| Crystal | Symmetry | Case | Theory | Remark | Result |
|---|---|---|---|---|---|
| initially bare Ru(10-10), after adsorbing 6.5 O per nm² | - | removal of one surface atom as RuO4(g), 0.92 nm² cell | rev-vdW-DF2//r2SCAN+rVV10 | not checked against measurements; an upper bound; r2SCAN+rVV10's magnetism here may be an artefact | removal energy (at the easiest site found, with any ligands taken from the surface) 8.81 eV |
| Ga–O bond cleavage in Ga(OH)F(H2O)-OGa(OH)2(H2O) (a cluster model of Ga2O3) by HF in aqueous solution | - | 3 added explicit waters, c(etchant) = 1 mol/L, via initial addition of the new group to the metal | ωB97M-V/SMD//B3LYP-D4 | this method missed its lab check; includes the metal's uptake of water; the metal may hold too few waters; forms with a further bridge, which can be much lower, were left out | electronic energy of the reactant complex relative to the separated reactants -66.2 kJ/mol; electronic energy of the first transition state relative to the separated reactants (Ga-F forms and 2 H transfers) -54.6 kJ/mol; electronic energy of the intermediate relative to the separated reactants (with the bond whole and a new group other than water on the metal) -127.6 kJ/mol; electronic energy of the second transition state relative to the separated reactants (Ga-O breaks) -82.2 kJ/mol; electronic energy of the product complex relative to the separated reactants -86.5 kJ/mol |
| Si2ON2 | Cmc21 | Sb on Si's site | r2SCAN with HSE06 band edges | an unsure finite-size correction; the host's gap may be too narrow; this method missed its lab check | transition level above valence band (-1/-3) 5.71 eV; transition level below conduction band (-1/-3) 0.90 eV |
| second transition state for cleavage of the Si–Ge bond in the SiGe cluster model SiH2(OH)-GeH3 by HF2⁻ in water | - | 3 further explicit waters, etchant at 1 mol/L, associative path; at this point: Si-Ge breaks | ωB97M-V/SMD//B3LYP-D4 | - | Si-Ge Wiberg bond order (bond to the leaving group) 0.28; intrinsic atomic orbital charge on the central Si 1.34 e; intrinsic atomic orbital charge on the leaving Ge -0.30 e |
| gaseous RhCp(CO)(PF3) | - | - | ωB97M-V//PBE0-D3(BJ) | - | ground-state spin multiplicity 1 |
| cell of 16 MgO formula units in the NaCl structure with 2 Ba substituting for Mg | - | one quasi-random cell, stress-free, space group Fmm2, pseudocubic axes a ≤ b ≤ c | r2SCAN+rVV10 | this method missed its lab check; the rock-salt cell is partly reconstructed | soft-mode frequency along a 342 cm-1; soft-mode frequency along b 288 cm-1; soft-mode frequency along c 288 cm-1; soft-mode share of the ionic permittivity along a 0.13; soft-mode share of the ionic permittivity along b 0.12; soft-mode share of the ionic permittivity along c 0.12 |
| amorphous Si3N4 with 4.3 NH2 and 4.3 NH per nm² | - | intact adsorbed MeCHO, coverage 0.86 per nm² | r2SCAN on r2SCAN+rVV10 geometries | one small patch, and a learned potential made the glass; the surface is metastable, as it has a lower form; at best metastable, as a reacted form is lower | shift of the vacuum level by the adsorbate (relative to the adsorbate-free surface) 0.09 eV |
| one Ti atom on a substrate-free 1H-WS2 single layer with an isolated S vacancy in the upper atomic plane of S | - | - | RPBE on r2SCAN+rVV10 geometries | not checked against measurements | barrier to pass through the sheet from where it lands (from above) 4.86 eV; barrier to pass through the sheet from where it lands (from below) 2.46 eV |
| a free-standing (100) film of 6 cation layers cut from polar orthorhombic (Pca21) ZrO2 | - | polar axis c, bare | one-shot HSE06 on r2SCAN+rVV10 orbitals and geometries | not checked against measurements; the k-mesh can miss a band edge | ionisation energy (mean of both faces) 8.34 eV; electron affinity (mean of both faces) 3.12 eV; calculated band gap (counting any surface states) 5.22 eV |
| initially bare Si0.5Ge0.5(100), with buckled dimers (p(2×2)), after adsorbing 1.6 HF per nm² | - | removal of one surface atom as SiF(g), in-plane supercell area: 1.23 nm2 | rev-vdW-DF2//r2SCAN+rVV10 | not checked against measurements; an upper bound; one random arrangement of the alloy | removal energy (at the easiest site found, with any ligands taken from the surface) 4.20 eV |
| amorphous In-Ga-Zn oxide (In:Ga:Zn = 3:1:1) | - | In atom (neighbours O at 2.18, 2.19, 2.21, 2.23 and 2.34 Å; H at 1.86 Å; nearest metal Zn at 3.02 Å; 1.86 Å from the defect) at interstitial H (charge -1; as H on metal; nearest metals In at 1.9 Å, In at 2.1 Å, In at 2.9 Å, In at 3.2 Å and In at 3.7 Å) | r2SCAN ΔSCF | not checked against measurements; a learned potential made the glass; usually not the lowest form at this charge; includes a lasting rearrangement of the glass; without the cell's charged background, about 0.2 eV higher per unit of positive charge | core-level In 3d binding-energy shift (relative to its element's mean in the defect-free film) -0.04 eV |
| ZnTe | No. 216 | Fe dopant on a Zn site (Fe_Zn) | DFT-HSE06 | - | distance from the Fe atom to its nearest neighbour, Te (charge 0) 2.65 Å; displacement of the Fe atom from the lattice site (charge 0) 0.04 Å; distance from the Fe atom to its nearest neighbour, Te (charge -1) 2.60 Å; displacement of the Fe atom from the lattice site (charge -1) 0.02 Å |